| compound | symmetry | system | method | remark | result |
|---|---|---|---|---|---|
| rock-salt HfN | - | neutral Hf vacancy (VHf), cell size N_atoms = 54 | r2SCAN | - | mean outward NN displacement Δr around the defect 0.083 Å; maximum displacement of a host atom from its unrelaxed position 0.083 Å |
| beta-TiCl3 | - | - | LDA | doubtful | N(E) within ~0.4 eV of EF 0.514 states/eV per atom |
| ZrMoS4 | Pmma | neutral S vacancy (next to 1 Mo and 2 Zr), 24-atom cell | PBE+D3(BJ) | - | N(E) within ~0.4 eV of EF 0.498 states/eV per atom |
| Mo | Im-3m | V substituting for Mo, 1 in 32 | r2SCAN | - | N(E) within ~0.4 eV of EF 0.593 states/eV per atom |